Calculated properties

Formula; Symmetry; Case; Functional; Remark; Result; experiment
(100)-oriented HgCuAgSiS₄ surface; I4̄; 5.5 Å slab; r2SCAN; -; "avg. NN distance rNN 2.199 Å; vertical distance between the film's topmost and bottommost nuclei 5.764 Å; closest atom–atom distance 2.050 Å"; -
bridgmanite (magnesium metasilicate); -; point defect W_Mg, substituted fraction x = 1/8; r2SCAN+D3(BJ); -; energy of substitution 8.42 eV; -
A15 AlMo₃; Pm3̄n; point defect Sc_Al, substituted fraction x = 1/8; SCAN; -; average DOS within approximately ±0.4 eV of the Fermi level 0.449 states/eV per atom; -
(010)-oriented KHO surface; P2₁/c; 9.8 Å slab; HSEsol; doubtful: it includes the strain energy of another functional's geometry; surface energy 0.39 J/m²; -
Y₈BTe₄Se₃; R3̄m; point defect S_Te (site 1 of 2), substituted fraction x = 1/8; r2SCAN; -; average DOS within approximately ±0.4 eV of the Fermi level 0.344 states/eV per atom; -
SnCdAt₄; P2₁/m; -; LDA; -; electron band mass 0.23 m0; -
Ti3O4; I4/mmm; F substituting for O (4-fold site), 1 in 20; r2SCAN; -; energy of substitution 0.79 eV; -
Sr₂As; I4/mmm; point defect v_Sr⁰ (8-fold site), As-rich case, periodic cell with 30 atoms; PBEsol; doubtful; formation energy -1.49 eV; -
potassium cuprate(III); Cmcm; (100) slab, 4.5 Å slab; r2SCAN; -; surface energy 0.24 J/m²; -
Mg2InBi; Pmmn; (100) surface, 8.0 Å film; vdW-DF3-opt1; doubtful: it includes the strain energy of another functional's geometry; surface energy 0.42 J/m²; -
TiPt3; I4/mmm; (100) surface, 7.8 Å film; HSE06; -; computed band gap Eg 0.00 eV; -
2H-tin disulfide; -; ultrathin sheet, thickness 1 layer; PBEsol+D3; -; CBM depth below vacuum 5.22 eV; SnS2 (P-3m1): electron affinity = 4.24 eV
Bi₂UY; P4/mmm; -; r2SCAN; doubtful; E_mix (ref. UBi and YBi, both Fm3̄m) 9.766 meV per atom; -
W₂TaN₃; P3m1; point defect v_W⁰ (site 1 of 4), 48-atom supercell; r2SCAN; -; "avg. 1NN radial relaxation around the defect (+ outward, − inward) 0.023 Å; maximum atomic displacement in the host lattice 0.276 Å"; -
HgZn4S3Se2; Imm2; (010) surface, 7.9 Å film; PBEsol; -; computed band gap Eg 1.51 eV; -
PdPtGe₄; R3̄m; point defect v_Ge⁰ (next to 1 Pd and 3 Pt), 24-atom supercell; r2SCAN; -; "avg. 1NN radial relaxation around the defect (+ outward, − inward) 0.055 Å; maximum atomic displacement in the host lattice 0.121 Å"; -
Pt5Au; P4/mmm; (110) surface, 9.9 Å film; PBEsol; -; surface energy 2.06 J/m²; -
Mg4La2PtAg; Amm2; (110) surface, 3.9 Å film; r2SCAN; -; computed band gap Eg 0.00 eV; -
BiAg₁₄Au; Amm2; point defect Bi_Ag⁰ (site 5 of 7), 32-atom supercell; PBEsol; -; average DOS within approximately ±0.4 eV of the Fermi level 0.270 states/eV per atom; -
Co₈Rh; I4/mmm; -; SevenNet-0 (machine-learned potential); without LO-TO splitting; highest Γ-point phonon frequency 253 cm⁻¹; -
TiRuCoGe; F-43m; -; PET-OMat-S (machine-learned potential); -; B0 197 GPa; -
(110)-oriented ZnFrI₃ surface; Cmc2₁; 14.5 Å slab; TASK; -; computed band gap Eg 4.79 eV; -
ordered Mg₀.₅Hg₀.₅Se; P2₁/m; point defect Cd_Hg, substituted fraction x = 1/8; HSE06; -; "computed width of the largest electronic gap close to EF 1.302 eV; computed E_LUMO − E_HOMO 1.302 eV"; -
CFTS; P4̄2m; point defect v_Fe⁰, 32-atom supercell; optPBE-vdW; -; "average DOS within approximately ±0.4 eV of the Fermi level 0.478 states/eV per atom; spin polarization ratio near the Fermi energy -11.83 %; net spin magnetic moment per cell 4.463 μ_B; highest spin magnetic moment among all atomic sites 3.106 μ_B"; -
ZrPdAs₂; -; (100)-oriented slab, thickness t ≈ 8 Å (ordered-cell indices), Zn substitution at the outermost Pd sites; PBEsol; -; "avg. NN distance rNN 2.615 Å; thickness between the outermost atoms 6.118 Å; first-neighbor distance from a substitutional site to the film's host atoms 2.524 Å"; -
InTa₇; Cmmm; -; PBEsol; -; B0 187 GPa; -
Mo4Al3; I4/mmm; W substituting for Mo (next to 6 Al and 8 Mo), 1 in 20; HSE06; -; energy of substitution 0.27 eV; -
Zn₃Pt₄ScSr₂; P4̄m2; point defect v_Sc⁰, 40-atom simulation cell, with respect to the elemental phases; r2SCAN+SOC; doubtful: it includes the strain energy of another functional's geometry; formation energy 2.68 eV; -
(101̄0)-oriented PtScY surface; P6̄2m; 12.2 Å slab; HSE06; -; average DOS within approximately ±0.2 eV of the Fermi level 0.864 states/eV per atom; -
Fe₂RuBa₃O₉; P3̄m1; -; r2SCAN; -; "unit cell dimension a 5.640 Å; length of lattice vector c 6.923 Å"; -
Gd₆AsO₈; Cm; dopants far apart; PET-OMat-S (machine-learned potential); doubtful: the cells may differ in a second way, such as a distortion that only some of them made, so their differences needn't come from the stated change; E_int of the pair (< 0 for attraction) -3.964 eV; -
YCa₄Se₅; I4/mmm; -; r2SCAN; -; "unit cell dimension a 4.156 Å; length of lattice vector c 29.51 Å"; -